{"formula": "CH3N3O2S", "sg": "P-1", "xc": "rVV10", "remark": "doubtful", "mh* (harmonic average over directions) [m0]": 4.419}
{"formula": "NbAu3S3Se", "sg": "R3m", "case": "with the lattice vectors of Ag3NbS3Se", "xc": "LDA", "mh* (harmonic average over directions) [m0]": 0.561}
{"formula": "BaSrNb4O12 (SBN50)", "sg": "P2/m", "case": "biaxially strained by -1.2% in the (100) plane", "xc": "r2SCAN", "remark": "doubtful", "mh* (harmonic average over directions) [m0]": 1.809}
{"formula": "orthorhombic PZO", "xc": "rev-vdW-DF2", "remark": "doubtful", "mh* (harmonic average over directions) [m0]": 0.652}
{"formula": "NbOI3 (niobium oxide triiodide)", "sg": "C2", "xc": "r²SCAN+D3(BJ)", "mh* (harmonic average over directions) [m0]": 0.963}
{"formula": "SrGeS2", "sg": "P4/mmm", "xc": "LDA (VWN)", "mh* (harmonic average over directions) [m0]": 0.123}
{"formula": "CdMg3O4", "sg": "Cmmm", "xc": "HSE06", "remark": "doubtful", "mh* (harmonic average over directions) [m0]": 0.967}
{"formula": "Al3In4As4P3", "sg": "R3m", "xc": "PBEsol", "mh* (harmonic average over directions) [m0]": 0.139}
{"formula": "Cs3VTe4", "sg": "I-43m", "xc": "PBEsol", "mh* (harmonic average over directions) [m0]": 0.946, "C11 [GPa]": 26.18, "C12 [GPa]": 3.57, "C44 [GPa]": -4.25}
{"formula": "CaAt2 (calcium astatide)", "sg": "P-3m1", "case": "under biaxial strain of +3% in the (0001) plane, other dimensions fixed", "xc": "LDA", "mh* (harmonic average over directions) [m0]": 0.633}
{"formula": "C10H24Cu2N4O8", "sg": "P-1", "xc": "rev-vdW-DF2+U", "remark": "not the ground state; doubtful", "mh* (harmonic average over directions) [m0]": 3.044}
{"formula": "FrAgSnCl2F4", "sg": "C2", "case": "+1.6% biaxial strain in the (001) plane, other dimensions held", "xc": "r2SCAN", "remark": "doubtful", "mh* (harmonic average over directions) [m0]": 6.627}
{"formula": "Ag2ZnGeSe2Te2", "sg": "C2", "xc": "mBJ", "mh* (harmonic average over directions) [m0]": 0.306}
{"formula": "Y3TaO7", "sg": "Cmcm", "case": "-3% biaxial strain in the (010) plane", "xc": "r2SCAN", "mh* (harmonic average over directions) [m0]": 1.800, "total energy per atom referenced to zero strain [meV/atom]": 27.03, "mean in-plane stress σ∥ (positive = tensile) [GPa]": -11.05}
{"formula": "CaHfN2", "sg": "Pmmn", "xc": "HLE17", "mh* (harmonic average over directions) [m0]": 0.722}
{"formula": "WMoLu2N6", "sg": "R3", "xc": "optB88-vdW", "remark": "doubtful", "mh* (harmonic average over directions) [m0]": 0.882}